Formula, Theory, Remark, Bond dissociation enthalpy at 298 K [kJ/mol], ΔS of reaction at T = 298 K and p = 1 bar [J/(mol K)]
gas-phase reaction Ca(NEt2)2 → Ca(NEt2) + NEt2, PBE0-D3(BJ), not checked against measurements, 268.0, 179
gas-phase reaction BeCl2 → BeCl + Cl, PBE0-D3(BJ), not checked against measurements, 528.5, 132